PBE gives CdGeAs4N2 (P-6m2) (remark: doubtful: it includes the strain energy of another functional's geometry) a heat of formation of 0.6 eV/atom.

r2SCAN predicts that AgCuSn8 (C222) has a heat of formation of 0.1 eV/atom.

r2SCAN gives RbAu4Al6 (P-6m2) a heat of formation of -0.4 eV/atom.

vdW-DF-C09 predicts that ordered Sc0.5Al0.5BN2 (R3m) (remark: doubtful: it includes the strain energy of another functional's geometry) has a heat of formation of -1.2 eV/atom.

MACE-MPA-0 (machine-learned potential) predicts that MnPS3 (C2/m) (remark: doubtful: it includes the strain energy of another functional's geometry) has a heat of formation of -0.4 eV/atom.

PBE predicts that LiCuMn4S8 (F-43m) has a heat of formation of -0.7 eV/atom.

r2SCAN gives WTi2VSe8 (Cmm2) a heat of formation of -0.8 eV/atom.

SevenNet-0 (machine-learned potential) predicts that ordered Mg0.125Cd0.25Zn0.625S (P3m1) has a heat of formation of -0.8 eV/atom.

PBE predicts that HgZn5S6 (P3m1) (remark: doubtful: it includes the strain energy of another functional's geometry) has a heat of formation of -0.7 eV/atom.

PBEsol predicts that HfZr3N4 (P-3m1) (P-3m1 order with 25% unlike pairs) has a heat of formation of -1.9 eV/atom.

SevenNet-0 (machine-learned potential) predicts that Na2PO8I (P3) has a heat of formation of -1.1 eV/atom.

optB86b-vdW predicts that ordered TiS0.2SeTe0.8 (P3m1) (remark: doubtful: it includes the strain energy of another functional's geometry) has a heat of formation of -1.0 eV/atom.